Simulation summary

## Hf(OMe)4 adsorbed on α-cristobalite SiO2(101) with 4.9 single silanols per nm², coverage 0.61 per nm², intact
RPBE-D3//r2SCAN+rVV10 results
remark: the same calculation in r2SCAN+rVV10 missed its lab check; counts from the monomer, though the vapour can be largely dimers
E_ads (negative for stable adsorption): -1.15 eV